Computed values

yttrium bismuth antimonide Y2BiSb (#141) by r²SCAN+rVV10 (remark: metallic, and in good metals electrons carry most of the heat) → B/G 1.62, longitudinal sound velocity vL 4.06 km s⁻¹, transverse sound velocity 2.37 km s⁻¹, average sound speed v_avg 2.63 km s⁻¹, Debye temperature (ΘD) 251 K, amorphous limit of the lattice thermal conductivity 0.50 W/m-K
Ca-Mn-Sn compound CaMnSn (#129) by DFT-r2SCAN → separation of the two highest valence bands in the VBM spin channel 0.00 eV
Ni3(PO4)2 (#64) by r²SCAN+U shifted to the HSE06 gap → direct absorption edge (α = 1 μm⁻¹) 5.14 eV, calculated energy difference ΔE (absorption onset minus band gap) 0.23 eV, direct absorption edge (α = 10 μm⁻¹) 5.53 eV, α_direct at λ = 589 nm 0.00 per μm, ideal PCE at 0.5 μm absorber thickness (direct transitions only) 0.0 %
zinc gallium bromide ZnGa2Br8 (#12) by r²SCAN+rVV10 → average Bader volume of Zn 11.6 Å^3, average Bader volume of Ga 12.6 Å^3, average Bader volume of Br 36.5 Å^3